DFT results

| Formula | Symmetry | Case | Theory | Remark | Result |
|---|---|---|---|---|---|
| ZnSnCd2O4 | Pmm2, No. 25 | -0.5% uniaxial strain along [001] | PBE+D3(BJ) | - | longest Cd bond length in the first coordination shell 2.234 angstrom |
| ZrSn3O8 | P2 | - | GGA-PBE | - | cell volume per atom 12.5 A^3/atom |
| Cu5W | P6_322, No. 182 | at 3 GPa | PET-MAD-S 1.6 (machine-learned potential) | - | cell volume per atom 12.1 A^3/atom |
| Zn3SSeTe | P3m1 | +1.5% biaxial strain in the (0001) plane | GGA-PBE | - | conduction-band effective mass 0.09 mₑ |
| HgCdS2 | P3m1, No. 156 | +0.75% biaxial strain in the (0001) plane | GGA-PBEsol | - | cell volume per atom 25.4 A^3/atom |
| ScAl3C3 | P63/mmc | - | HSE | - | calculated electronic band gap 0.73 eV |
| Pb2SnS3 | Immm, No. 71 | +4.5% biaxial strain in the (001) plane | PET-MAD-S 1.6 (machine-learned potential) | - | lowest optical phonon frequency at Γ (imaginary shown as negative) -136.2 cm-1 |
| LuYSi2O7 | C2, No. 5 | - | GGA-PBEsol | - | cell volume per atom 12.6 A^3/atom |
| FeIn2TiO6 | P-6m2 | - | LDA | - | cell volume per atom 11.2 A^3/atom |
| BiRuO3 | R3c | - | GGA-PBE | without LO-TO splitting | highest-frequency Γ mode without LO–TO splitting 524 cm-1 |
| Y2GeTiO6 | R32 | - | r²SCAN | - | calculated minimum direct band gap 0.859 eV |
| MnFePd3Ni3 | Pmm2 | +2.4% uniaxial strain along [001], other dimensions held | GGA-PBEsol | - | magnetic moment 1.20 μB per atom |